Within DD-RSH-CAM, Mg on Pr's site in Pr2O2Te (I4/mmm) (remark: further charges may be stable; 4f levels left out) is found to have a trap level Et − Ev (0/−) of 0.69 eV and a trap depth Ec − Et (0/−) of 1.97 eV.
K at the Ba position in BaSi₂O₅ (C2/c) (Wyckoff position 8f (0.16, 0.45, 0.44)) was studied in r2SCAN with HSE06 band edges (remark: further charges may be stable), where its trap level Et − Ev (0/−) equals 1.79 eV and its trap depth Ec − Et (0/−) equals 4.78 eV.
P at the Si position in titanite (CaTiSiO₅) (C2/c) was studied in r2SCAN with HSE06 band edges (remark: further charges may be stable), where its trap level Et − Ev (+/0) equals 3.90 eV and its trap depth Ec − Et (+/0) equals 0.79 eV.
Mg at the Al position in chalcopyrite InAlAs₂ was studied in r2SCAN+rVV10 with HSE06 band edges, where its trap level Et − Ev (0/−) equals 0.04 eV and its trap depth Ec − Et (0/−) equals 1.60 eV.
A Si vacancy in Ti₂Pt₂SnSi (Pm) (Wyckoff site 1a, x = 0.25, y = 0, z = 0.24) was studied in DD-RSH-CAM, where its trap level Et − Ev (2+/+) equals 0.10 eV, its trap depth Ec − Et (2+/+) equals 1.12 eV, its trap level Et − Ev (+/0) equals 0.19 eV, its trap depth Ec − Et (+/0) equals 1.03 eV, its trap level Et − Ev (0/−) equals 0.52 eV and its trap depth Ec − Et (0/−) equals 0.70 eV.
Li at the Zn position in kesterite-type Cu₂ZnSnS₄ was studied in r2SCAN with HSE06 band edges, where its trap level Et − Ev (0/−) equals 0.06 eV and its trap depth Ec − Et (0/−) equals 1.25 eV.
S at the P position in BaSi₇P₁₀ (P1) (Wyckoff site 1a, x = 0.54, y = 0.17, z = 0.91) was studied in HSE06 hybrid DFT, where its trap level Et − Ev (+/0) equals 1.35 eV and its trap depth Ec − Et (+/0) equals 0.03 eV.
Within DD-RSH-CAM, a Na vacancy in NaPO₃NH₃ (P6₃) (remark: further charges may be stable) is found to have a trap level Et − Ev (0/−) of 2.57 eV and a trap depth Ec − Et (0/−) of 7.42 eV.